Calculated properties

Mg2Sc2Y (space group I4/mmm), (0 0 1) slab; PBEsol; γ_surf: 0.99 J m-2
Ni4Ge3Si (space group P21/m), (10-3) surface, no spin; r²SCAN; γ_surf: 1.51 J m-2